When the recoil ejection of AlCl from the surface of Cl/Al(100) at a coverage of 3.1 atoms/nm² (kick along the outward normal to the group fragment of 1 Al and 1 Cl as a whole, which has 1 Al-Al and 2 Al-Cl bonds to the surface and whose Al lies 1.87 Å below the highest atom, 1.27 nm² cell at 0 K, one trajectory after a recoil of 5.009 eV) is calculated with r²SCAN molecular dynamics, the force pulling the fragment of 1 Al and 1 Cl back (at 14.4 fs) is 2.17 eV/Å, the force pulling the fragment of 1 Al and 1 Cl back (at 28.84 fs) is 2.66 eV/Å, the force pulling the fragment of 1 Al and 1 Cl back (at 48.31 fs) is 2.22 eV/Å, the force pulling the fragment of 1 Al and 1 Cl back (at 69.93 fs) is 1.55 eV/Å, the force pulling the fragment of 1 Al and 1 Cl back (at 108.89 fs) is 0.84 eV/Å and the force pulling the fragment of 1 Al and 1 Cl back (at 175.11 fs) is 0.20 eV/Å.